{"compound": "CuAu-ordered CuInS2", "space_group": "P-4m2", "system": "Br substituting for S, 1 in 16", "method": "GGA-PBEsol", "energy of substitution [eV]": 1.04}
{"compound": "Ca1 Ga1 La1 Si1", "space_group": "Amm2, #38", "system": "Sn_Si center, 1 out of 7", "method": "GGA-PBEsol", "density of electronic states g(E) within roughly 0.4 eV on either side of the Fermi level [states/eV per atom]": 0.564}